{"formula": "TaZrMnO6", "sg": "P42nm", "xc": "r2SCAN+U", "energy offset ΔE to the next same-spin valence band [eV]": 0.00}
{"formula": "Bi3Te2Cl10", "sg": "P-1", "xc": "r2SCAN+rVV10 shifted to the HSE06 gap", "index of refraction at 33° to the b-axis for a wavelength of 589 nm": 1.55, "RI at 589 nm (vibration direction 42° from a)": 2.25, "589 nm refractive index for polarization 20° off the c-axis": 2.57}
{"formula": "MoHfPaO6", "sg": "P-31c", "xc": "r2SCAN+U", "magnetization M [μ_B/atom]": 0.0}
{"formula": "In3Ag8Sr3", "sg": "C2/m", "xc": "r2SCAN", "density of electronic states at ε_F [per eV per atom]": 0.42}
{"formula": "BiLa3NSe", "sg": "P21/m", "xc": "r2SCAN+rVV10", "d_NN(La–N) [Å]": 2.24, "d_NN(La–Se) [Å]": 3.01, "d_NN(La–Bi) [Å]": 3.21}
{"formula": "WTaKO6", "sg": "Ima2", "xc": "r2SCAN", "occupation n_3p per K atom": 6.0, "normalized first moment of the occupied K 3p projected density of states about the VBM [eV]": -11.60, "occupation n_5d per Ta atom": 2.3, "normalized first moment of the occupied Ta 5d projected density of states about the VBM [eV]": -3.40, "occupation n_5d per W atom": 3.0, "normalized first moment of the occupied W 5d projected density of states about the VBM [eV]": -4.08}
{"formula": "Al3Na4Ge3O12Cl", "sg": "P-43n", "xc": "r2SCAN", "magnitude of C_Q(Al) [MHz]": 0.316, "maximum aluminum nuclear quadrupole resonance (NQR) frequency [MHz]": 0.095, "electric field gradient V_zz at Ge [×10²¹ V/m²]": 0.25, "η of the EFG at Ge": 0.00, "magnitude of C_Q(Ge) [MHz]": 1.17, "maximum germanium nuclear quadrupole resonance (NQR) frequency [MHz]": 0.195}
{"formula": "CuZn3O(PO4)2", "sg": "C2/m", "xc": "r2SCAN", "hole effective mass along the b axis [m₀]": 3.1, "effective hole mass along a direction tilted 13° from the normal to the a–b plane [m₀]": 4.5, "effective mass of holes at 13° to the a-axis [m₀]": 12}
{"formula": "Ca2SnS4", "sg": "Pnma", "xc": "r2SCAN+rVV10", "G [GPa]": 18.6, "E-modulus [GPa]": 48.9, "negative ratio of transverse to axial strain": 0.32, "density [g/cc]": 2.94, "bulk modulus −V(∂P/∂V) [GPa]": 43.5, "Ranganathan–Ostoja-Starzewski anisotropy index": 0.29, "experiment": "density 2.9256 g/cm³ (orthorhombic, calculated from X-ray cell)"}
{"formula": "KLaCdO3", "sg": "P21/m", "xc": "r2SCAN", "formation energy from the elements [eV per atom]": -2.3}
{"formula": "Al2ZnTi3", "sg": "Cmmm", "xc": "r2SCAN", "elastic constant C11 [GPa]": 169, "elastic constant C12 [GPa]": 99.3, "elastic constant C13 [GPa]": 70.6, "elastic constant C22 [GPa]": 169, "elastic constant C23 [GPa]": 71.0, "elastic constant C33 [GPa]": 205}
{"formula": "Zr4AlC2Se", "sg": "P-6m2", "xc": "r2SCAN", "lightness (L*)": 72, "color coordinate a*": -1, "colour coordinate b*": 6, "CIELAB chroma": 6}
{"formula": "CrMo2Ta3", "sg": "Cmmm", "xc": "r2SCAN", "intraband plasma frequency [eV]": 4.11, "root-mean-square Fermi velocity [×10⁵ m/s]": 3.91, "resistivity–mean free path product (ρλ) [×10⁻¹⁶ Ω m²]": 12.9, "lowest plasma frequency ω_p [eV]": 3.52, "ħω_p (max) [eV]": 4.96, "product of resistivity and electron mean free path along the most favourable axis [×10⁻¹⁶ Ω m²]": 9.11}
{"formula": "Sc6PtS4", "sg": "Cmcm", "xc": "r2SCAN", "occupation n_5d per Pt atom": 8.9, "occupied Pt 5d band center relative to the Fermi level [eV]": -3.66, "occupation n_3d per Sc atom": 1.9, "occupied Sc 3d band center relative to the Fermi level [eV]": -2.92, "occupation n_3p per S atom": 4.8, "occupied S 3p band center relative to the Fermi level [eV]": -5.54}
{"formula": "Pa3LiNa4Se8", "sg": "R-3m", "xc": "HSE06", "calculated band gap [eV]": 0.0}
{"formula": "RuNi5Sc6", "sg": "Cmmm", "xc": "r2SCAN", "lightness (L*)": 66, "color coordinate a*": 7, "colour coordinate b*": -5, "CIELAB chroma": 8}